Simulation summary

[r2SCAN] RhAl(110)/O-terminated α-quartz SiO2(0001) coincidence interface with Rh substituted on Al sites, substituting on the most open Al site, one antisite atom per 1.25 nm², matched at 10:6 surface cells, rotated by 0°, SiO2 strained by 0.9% and -1.1% (remark: not checked against measurements; an idealized interface, with no sites tried inside the SiO2; the partner has distorted): segregation energy from a substitutional site in bulk RhAl (negative if bound) = 0.67 eV
[r2SCAN] Rh-site Cl at the [1-10] symmetric tilt Σ3 (112) grain boundary in CsCl-type RhAl, segregation site: most compressed Rh, boundary area per solute atom = 0.87 nm² (remark: not checked against measurements): segregation energy from a substitutional site in bulk RhAl (negative if bound) = -0.65 eV